Within PBE+D3(BJ), monoclinic Sn3Zr2Se10 [C2/m, no. 12] (+1% biaxial strain in the (100) plane) is found to have a calculated E_gap of 0.00 eV.
Within PBE0, tetragonal GaYN2 [P-4m2, no. 115] is found to have a calculated minimum vertical band gap of 3.527 eV.